First-principles data

- Si-I, Ta_Si, charge -1, spin 1, about Td symmetry, nucleus: Si with 4 Si at 2.35 to 2.36 Å, 7.72 Å from the atom with the most spin, mean of 12 alike: HSE06 (remark: the isotropic part lacks core polarization) ²⁹Si HFC Axx (principal value of smallest magnitude) -1.30 MHz, ²⁹Si A-tensor principal component of second-largest magnitude -1.45 MHz, largest-magnitude principal value of the ²⁹Si hyperfine tensor -1.53 MHz
- zinc-blende SiGe (F-43m), vacancy of Ge next to a vacancy of Si, an ordered alloy, charge +1, spin 1/2, about Cs symmetry, nucleus: Si with 4 Ge at 2.40 to 2.41 Å, 3.92 Å from the atom with the most spin: HSE06 (remark: the isotropic part lacks core polarization) ²⁹Si HFC Axx (principal value of smallest magnitude) -21.8 MHz, ²⁹Si A-tensor principal component of second-largest magnitude -22.5 MHz, largest-magnitude principal value of the ²⁹Si hyperfine tensor -35.1 MHz
- 4H-SiC, Feᵢ, 4H polytype, charge +1, spin 3/2, about C3v symmetry, nucleus: Si with 4 C at 1.88 to 1.90 Å, 3.87 Å from the atom with the most spin, mean of 3 alike: HSE06 (remark: the isotropic part lacks core polarization) ²⁹Si HFC Axx (principal value of smallest magnitude) -4.79 MHz, ²⁹Si A-tensor principal component of second-largest magnitude -5.08 MHz, largest-magnitude principal value of the ²⁹Si hyperfine tensor -6.63 MHz
- β-Si₃N₄, (C_N–Oᵢ) defect complex, charge +2, spin 1/2, on the N site with 3 Si at a mean 1.73 Å, about C1 symmetry, nucleus: Si with 3 N at 1.70 to 1.72 Å and 1 C at 1.85 Å, 1.85 Å from the atom with the most spin: HSE06 (remark: the isotropic part lacks core polarization) ²⁹Si HFC Axx (principal value of smallest magnitude) 34.5 MHz, ²⁹Si A-tensor principal component of second-largest magnitude 36.6 MHz, largest-magnitude principal value of the ²⁹Si hyperfine tensor 42.6 MHz
- α-quartz SiO₂ (No. 154), Fᵢ, charge 0, spin 1/2, about C1 symmetry, nucleus: Si with 1 F at 1.62 Å and 4 O at 1.62 to 2.04 Å, 2.04 Å from the atom with the most spin: HSE06 (remark: the isotropic part lacks core polarization) ²⁹Si HFC Axx (principal value of smallest magnitude) 8.31 MHz, ²⁹Si A-tensor principal component of second-largest magnitude 9.67 MHz, largest-magnitude principal value of the ²⁹Si hyperfine tensor 10.2 MHz
- sinoite (Si₂N₂O), Vac_N, charge -2, spin 1/2, about C1 symmetry, nucleus: Si with 1 O at 1.72 Å, 2 N at 1.88 to 1.98 Å and 2 Si at 2.36 to 2.37 Å, with the most spin: HSE06 (remark: the isotropic part lacks core polarization) ²⁹Si HFC Axx (principal value of smallest magnitude) -406 MHz, ²⁹Si A-tensor principal component of second-largest magnitude -410 MHz, largest-magnitude principal value of the ²⁹Si hyperfine tensor -479 MHz